GGA-PBEsol predicts that Al$_3$As$_2$Sb (P3m1) (uniaxial [0001] strain of +0.75%) (remark: without LO-TO splitting) has a highest phonon wavenumber at q = 0 (without LO–TO splitting) of 365 cm-1.